DFT results

Crystal  Space group  System  Method  Remark  Energy of substitution [eV]
Sc4Ge2O  I4/mmm  point defect Sn_{Ge}, 1 in 10  PET-OMAD-S (machine-learned potential)  -  0.38
Ga4PAs3  Pm  point defect Ge_{As} (site 5 of 6), 1 in 12  r²SCAN+rVV10+SOC  doubtful: it includes the strain energy of another functional's geometry  1.40
NiAl2O4 (nickel aluminum oxide)  I41/amd  point defect Bi_{Ni}, 1 in 4  WC  doubtful: it includes the strain energy of another functional's geometry  1.24
RhNiSi2  P4mm  Pt substituting for Ni, 1 in 8  r2SCAN meta-GGA  -  -0.35
HgGa4Sb4Te  R3m  point defect Bi_{Sb} (site 3 of 4), 1 in 16  optPBE-vdW  doubtful: it includes the strain energy of another functional's geometry  0.35
HfSnS3Se  Imm2  P substituting for S (site 1 of 3), 1 in 12  DFT (PBEsol)  -  2.33
V11Ru  C2/m  point defect Fe_{V} (site 3 of 5), 1 in 22  DFT (PBEsol)  -  -0.67
Co2Ag2Cu3  Cm  Au substituting for Ag (next to 4 Ag, 5 Co and 3 Cu), 1 in 10  DFT (PBEsol)  -  -0.40
triclinic CaGe2O5  -  point defect Mg_{Ca}, 1 in 4  r2SCAN meta-GGA  -  1.68
ScCuGa2  Cmcm  point defect Au_{Cu}, 1 in 8  HSE06 hybrid DFT  doubtful: it includes the strain energy of another functional's geometry  -0.45
ZnBr2  I-42d  Cd substituting for Zn, 1 in 10  PBEsol+D3(BJ)  doubtful: it includes the strain energy of another functional's geometry  0.15
InSn3  I4/mmm  point defect Cd_{In}, 1 in 9  MS-PBEl  doubtful: it includes the strain energy of another functional's geometry  0.19
Pt7Ni  Fm-3m  point defect Co_{Ni}, 1 in 4  r2SCAN meta-GGA  -  -0.38
ScMn3Ni8  P3m1  point defect Cu_{Mn} (next to 3 Mn, 12 Ni and 1 Sc), 1 in 9  r2SCAN meta-GGA  -  0.76
monoclinic WAs2  No. 12  Br replacing As (6-fold site), on 1 of 24 sublattice sites  DFT (PBEsol)  doubtful: the cell isn't fully relaxed  2.04
AgNCO  R-3  point defect S_{O}, 1 in 6  SevenNet-l3i5 (machine-learned potential)  -  0.87